Computed values

Within TASK, a near-interface V_O in the nitrided-SiO2-on-Si(001) system (2.7 Å from interface 1 in a-SiO2, coordinated by 2 Si) (remark: one site in one model; shallow levels aren't counted) is found to have an equilibrium charge state for any Fermi level position in the Si gap of 0.00 e.
Within HSE06, a Si dangling bond (backed by two Si and one O) with added CH3 near the interface of HfO2/SiO2 on Si(001) (0.5 Å into the silicon from its lower (001) interface with SiO2 (interface 4)) (remark: one site in one model; shallow levels aren't counted; a lower structure may be missing; its depth differs with its charge) is found to have an equilibrium charge state for any Fermi level position in the Si gap of 0.00 e.
Within TASK, substitutional B_Si near the interface of Si3N4 with an Si(001) substrate (3.8 angstroms inside the silicon from interface 1) (remark: one site in one model; shallow levels aren't counted) is found to have an equilibrium charge state for any Fermi level position in the Si gap of -1 e.